Simulation summary

Crystal, System, Functional, Remark, Mean ICOHP of the intact back bonds to W before the modification (surface W bonded to 1 I of the added atoms) [eV], Mean ICOHP of the intact back bonds to W after the modification (surface W bonded to 1 I of the added atoms) [eV]
initially unpassivated tungsten (110) surface with iodine adsorbed to an areal density of 1.2 atoms/nm², in-plane supercell area: 0.85 nm2, r2SCAN+rVV10, from a provisional projection, -2.60, -2.46